Within GGA-PBE, germanium nitride (Ge3N4) [P31c, #159] (remark: doubtful: it includes the strain energy of another functional's geometry) is found to have a formation energy per atom of -0.04 eV per atom. In experiments on Ge3N4 (phase not stated), the formation enthalpy is -61.9 kJ/mol (298 K). A two-dimensional crystal of In2 Se1 Te1 [P3m1, #156] (1 layer) was studied in PBEsol+D3 (remark: doubtful: it includes the strain energy of another functional's geometry), where its formation energy per atom equals -0.29 eV per atom. Hf2 N5 Ti2 V1 [I4mm, #107] was studied in LAK (remark: doubtful: it includes the strain energy of another functional's geometry), where its formation energy per atom equals -1.65 eV per atom. rock-salt scandium nitride [Fm-3m, #225] was studied in GGA-PBE, where its formation energy per atom equals -1.93 eV per atom. Experimentally, it has a formation enthalpy of -284.5 kJ/mol (single crystal, 298 K). Within GGA-PBEsol, a two-dimensional crystal of As1 Bi2 Sb1 Se3 Te3 is found to have a formation energy per atom of -0.15 eV per atom. alpha-cristobalite germanium dioxide was studied in GGA-PBE, where its formation energy per atom equals -1.42 eV per atom. As measured, GeO2 (phase not stated) has a formation enthalpy of -558 kJ/mol (298 K). Pt2 Si3 [P63/mmc, #194] was studied in GGA-PBEsol, where its formation energy per atom equals -0.59 eV per atom. Co1 Fe1 Mn2 [F-43m, #216] was studied in GGA-PBE, where its formation energy per atom equals 0.07 eV per atom. Within PET-OMAD-S (machine-learned potential), a sheet of SnGeSeTe [Pm] (1 layer) (remark: doubtful: it includes the strain energy of another functional's geometry) is found to have a formation energy per atom of -0.17 eV per atom. Within MACE-MPA-0 (machine-learned potential), Ta3Nb4VC2N6 [Cm] is found to have a formation energy per atom of -0.81 eV per atom. A two-dimensional crystal of Ba1 Hf2 Se12 Sr1 was studied in GGA-PBEsol, where its formation energy per atom equals -0.88 eV per atom. Within MACE-MPA-0 (machine-learned potential), TiMo5 [P4/mmm] is found to have a formation energy per atom of -0.09 eV per atom.